Calculated properties

r²SCAN+rVV10 predicts that RbYCdO3 [Cmcm] has a magnetization M of 0.00 μB per atom. DFT (PBE) gives CrAlP<sub>2</sub> (chromium aluminum phosphide) [I-42d, #122] a formation energy per atom of -0.20 eV atom⁻¹.